Calculated properties

When InGa₂Al₂N₅ (space group Imm2) is calculated with HSE06, the formation energy is -0.8 eV per atom. We ran r2SCAN on Li₄HgSb₂ (space group R3̄m) and found that its formation energy is -0.5 eV per atom. We ran LDA on ZnSnF6 (space group P312) and found that its formation energy is -2.5 eV per atom. We ran LDA on BaAl₂ZrO₆ (space group P3̄m1) (remark: doubtful: it includes the strain energy of another functional's geometry) and found that its formation energy is -3.2 eV per atom. When Si₅C₂Ge₃ (space group R3m) is calculated with HSE06, the formation energy is 0.4 eV per atom. We ran optB86b-vdW on Ba₂LaTaSe₆ (space group R3̄) (remark: doubtful: it includes the strain energy of another functional's geometry) and found that its formation energy is -1.6 eV per atom. When Ru₂CuAl (space group P4/mmm) is calculated with LAK, the formation energy is -0.2 eV per atom. We ran mBEEF on Pb₃S₂Cl₂ (space group C2/m) and found that its formation energy is -0.9 eV per atom. When Sc₂Se (space group P3̄m1) is calculated with LDA (remark: doubtful: it includes the strain energy of another functional's geometry), the formation energy is -1.1 eV per atom. When Ca2VO3 (space group Immm) is calculated with vdW-DF-cx (remark: doubtful: it includes the strain energy of another functional's geometry), the formation energy is -2.8 eV per atom. We ran PET-MAD-S 1.6+D3(BJ) (machine-learned potential) on K₃PS₄ (space group I4̄3m) and found that its formation energy is -1.2 eV per atom. When VHfTaO6 (space group P42nm) is calculated with r2SCAN, the formation energy is -3.2 eV per atom.